Calculated properties

| formula | space group | case | method | remark | result | measured |
|---|---|---|---|---|---|---|
| thortveitite-type Sc2Si2O7 | - | gallium replacing silicon (Ga_Si), substitution level 1/6 | DFT-PBE | - | substitution energy 5.55 eV | - |
| ordered Sc0.75In0.125Ga0.125N | Immm | - | r2SCAN+SOC | doubtful: it includes the strain energy of another functional's geometry | formation energy -1.60 eV/atom | - |
| TiMoSe4 | - | atomically thin sheet | MS2 | - | density of states within about 0.4 eV of the Fermi level 0.522 states/eV per atom | - |
| Na3Li3Cl4I2 (110) surface | P2/m | thickness t = 3.5 Å | HSE06@PBE | - | computed smallest direct gap 4.634 eV | - |
| GeSi4C | P3m1 | neutral Si vacancy (site 3 of 4), 24-atom cell | DFT-PBEsol | - | density of states within about 0.4 eV of the Fermi level 0.225 states/eV per atom | - |
| rutile-type IrO2 | - | - | DFT-r2SCAN | - | lattice constant a 4.488 Å; lattice constant c 3.161 Å | a = 4.498, c = 3.154 Å (tetragonal) |
| Al7P2As5 | R3m | - | DFT (LDA) | - | computed widest gap near the Fermi level 1.305 eV; computed gap between filled and empty levels 1.305 eV | - |
| Si4GeC3 | P-43m | N substituting for Ge, 1 in 4 | r2SCAN+rVV10 | doubtful: it includes the strain energy of another functional's geometry | substitution energy -4.95 eV | - |